An O atom (bonded to 2 In and 2 Zn; 2.68 Å from the defect) at interstitial H (charge -1; as H on metal; nearest metals Zn at 1.7 Å, In at 1.8 Å, Zn at 3.0 Å, In at 3.2 Å and In at 3.3 Å) in amorphous In-Zn oxide (In:Zn = 2:1) was studied in LAK on r²SCAN geometries (remark: such values missed their lab check; a learned potential made the glass; usually not the lowest form at this charge), where its ¹⁷O quadrupole coupling constant (C_Q) equals 2.51 MHz. Within r²SCAN with HSE06 band edges + a hydrogenic model with r²SCAN's band mass, Er_Zn in ordered inverse spinel dizinc stannate [P4122, #91] (substitutional on Wyckoff letter c (multiplicity 4), oxygen coordination number 4, mean neighbour distance 1.99 Å) (remark: the host's gap may be too narrow; this method missed its lab check; 4f levels left out) is found to have an E(+1/0) - E_VBM of 3.24 eV and an E_CBM - E(+1/0) of 0.03 eV. Within rev-vdW-DF2, the reaction Al(N(CH3)2)(Cp)* → Al(N(CH3)2)* + (Cp)* on Al/Ni-terminated NiAl(110) (remark: this method puts whole depositions too far uphill) is found to have a reaction energy relative to isolated adsorbed species, without coadsorbate interactions of 0.57 eV. Within RPBE//r²SCAN+rVV10, the reaction Hf* + 4 F* + 4 Sn(acac)2(g) → Hf vacancy + Hf(acac)4(g) + 4 SnF(acac)(g) at a top Hf atom (originally bonded to 6 F) on amorphous HfF4 (1.39 nm² cell) (remark: r2SCAN+rVV10 missed its lab check on which materials etch; one site of one small amorphous model) is found to have an overall energy of reaction per atom etched of 0.33 eV.